First-principles data

compound  space group  theory  θ_D from the mean sound velocity [K]
SrSiO3  Pna21  DFT (PBEsol)  345.1